## CO2 (carbon dioxide) (Pbcn)
DFT-LDA results
remark: doubtful: it includes the strain energy of another functional's geometry
relative total energy (P42/mnm phase taken as zero): 6.05 meV/atom